Q: What does r2SCAN+rVV10 give for CsGa₂RuO₆ (Cmcm)?
A: The density is 4.83 g cm⁻³, the energy relative to the most stable decomposition products is 64 meV per atom and the cohesive energy (E_coh) is 4.79 eV/atom.

Task: estimate the r2SCANh result for Ag₁₆Al₁₅SbTe₈S₂₄ (P1) (no spin).
Answer: density 4.45 g cm⁻³

Q: What does r2SCAN give for hexagonal rubidium zinc fluoride (P6₃/mmc)?
A: The density is 4.79 g cm⁻³, the energy relative to the most stable decomposition products is -16 meV per atom and the cohesive energy (E_coh) is 3.78 eV/atom.

Q: What does r2SCAN give for KSr3Ir6O19 (R3)?
A: The density is 7.24 g cm⁻³, the energy relative to the most stable decomposition products is 12 meV per atom, the cohesive energy (E_coh) is 4.97 eV/atom and the DOS at the Fermi level is 0.21 per eV per atom.

Task: estimate the PBEsol result for ErPt (P6₃/mmc).
Answer: density 13.58 g cm⁻³, energy relative to the most stable decomposition products 64 meV per atom and DOS at the Fermi level 0.37 per eV per atom

Task: estimate the r2SCAN result for NaAg₃Th₂O₆ (C2/m).
Answer: density 6.81 g cm⁻³, energy relative to the most stable decomposition products 131 meV per atom and cohesive energy (E_coh) 5.47 eV/atom

Q: What does r2SCAN give for HfCoSn (F4̄3m)?
A: The density is 10.38 g cm⁻³, the energy relative to the most stable decomposition products is 38 meV per atom, the cohesive energy (E_coh) is 5.14 eV/atom and the DOS at the Fermi level is 1.24 per eV per atom.

Task: estimate the r2SCAN result for Ac₅Ni₆Rh₄B₁₀C₅ (I4/mmm).
Answer: density 8.93 g cm⁻³, energy relative to the most stable decomposition products 34 meV per atom, cohesive energy (E_coh) 6.03 eV/atom and DOS at the Fermi level 0.22 per eV per atom

Q: What does r2SCAN give for LaNiGa₃ (Pmma) (no spin)?
A: The density is 7.06 g cm⁻³, the cohesive energy (E_coh) is 3.97 eV/atom and the DOS at the Fermi level is 0.565 per eV per atom.

Task: estimate the r2SCAN result for BaSiO3 (P212121).
Answer: density 4.41 g cm⁻³, energy relative to the most stable decomposition products 15 meV per atom and cohesive energy (E_coh) 6.27 eV/atom
In experiments on it, the density is 4.399 g/cm³ (orthorhombic, 298 K).

Task: estimate the r2SCAN result for BaPbAl₄O₂(BO₃)₄ (R3̄).
Answer: density 3.43 g cm⁻³, energy relative to the most stable decomposition products 38 meV per atom and cohesive energy (E_coh) 6.35 eV/atom

Q: What does r2SCAN give for TiTa₂N₅ (Cmcm)?
A: The density is 7.98 g cm⁻³, the energy relative to the most stable decomposition products is 240 meV per atom, the cohesive energy (E_coh) is 6.67 eV/atom and the DOS at the Fermi level is 0.44 per eV per atom.